Simulation summary

* (001)-oriented monoclinic VGe2O6 surface [C2/c], film thickness 7.8 Å: PBEsol ⟨d_NN⟩ 1.742 Å, extent of the slab's atomic coordinates along the surface normal 8.175 Å, shortest interatomic distance 1.651 Å
* (110)-oriented tetragonal Zr-W-Zn compound Zr4WZn3 surface [P4/mmm], film thickness 11.8 Å: r2SCAN ⟨d_NN⟩ 2.838 Å, extent of the slab's atomic coordinates along the surface normal 9.778 Å, shortest interatomic distance 2.773 Å
* Ag4SnSb [P4/mmm], (110) surface, 5.2 Å film: r2SCAN ⟨d_NN⟩ 2.841 Å, extent of the slab's atomic coordinates along the surface normal 3.138 Å, shortest interatomic distance 2.803 Å
* HgZn4S3Te2 [Cm], (010) surface, 6.1 Å film: HSE06 ⟨d_NN⟩ 2.385 Å, extent of the slab's atomic coordinates along the surface normal 4.787 Å, shortest interatomic distance 2.263 Å
* BaSrAl2 [Cmcm], (110) surface, 8.8 Å film: PBEsol ⟨d_NN⟩ 2.979 Å, extent of the slab's atomic coordinates along the surface normal 8.011 Å, shortest interatomic distance 2.530 Å
* Mg2Rh [I4/mmm], (110) surface, 6.7 Å film: r2SCAN ⟨d_NN⟩ 2.631 Å, extent of the slab's atomic coordinates along the surface normal 4.565 Å, shortest interatomic distance 2.569 Å
* monoclinic iridium indium oxide (IrInO4) [P2/c], (001) slab, film thickness 10.6 Å: r2SCAN ⟨d_NN⟩ 1.943 Å, extent of the slab's atomic coordinates along the surface normal 9.746 Å, shortest interatomic distance 1.808 Å
* orthorhombic gallium oxide (Ga2O3) [Pbcn], (010) slab, film thickness 5.0 Å: HSE06 ⟨d_NN⟩ 1.869 Å, extent of the slab's atomic coordinates along the surface normal 4.159 Å, shortest interatomic distance 1.791 Å